Ga5ScN6 (C2/m, no. 12) by BEEF-vdW -> reciprocal of the direction-averaged inverse hole effective mass 0.628 m_e
Hg2Zn3Se4Te (R3m) by HSE -> computed VBM–CBM gap 0.63 eV
Rh3Co (P63/mmc, no. 194), rhodium-site platinum (Pt_Rh), sublattice concentration 1/18 by HSE (remark: doubtful: it includes the strain energy of another functional's geometry) -> substitution energy -1.24 eV
ordered Ti0.5Zr0.5S2 (C2/c, no. 15) by LC-ωPBE -> photon energy at which the absorption coefficient reaches 10 μm⁻¹ 6.414 eV, reflectance at 589 nm 16.85 %, refractive index at 589 nm 2.392, extinction coefficient at 589 nm 0.000, refractive index at 193 nm 3.763, extinction coefficient at 193 nm 0.145
elpasolite Cs2NaUCl6 by HSE -> computed largest spacing between adjacent energy levels near the Fermi level 2.947 eV, computed ε(lowest unoccupied) − ε(highest occupied) 2.947 eV, largest local magnetic moment (spin contribution) 2.704 μ_B
Fe3RhCo2(110) surface (P4/mmm, no. 123), 6.0 Å thin film by PET-OMat-S (machine-learned potential) -> E_surf 2.18 J m⁻²
Y2Zn4GaAl3 (P-4m2, no. 115), gallium-site mercury (Hg_Ga), sublattice concentration 1/4 by BLYP (remark: doubtful: it includes the strain energy of another functional's geometry) -> substitution energy 0.02 eV
Ta3Mo2Rh (P4/mmm), Cr substituting for Mo, 1 in 8 by r²SCAN -> substitution energy 0.67 eV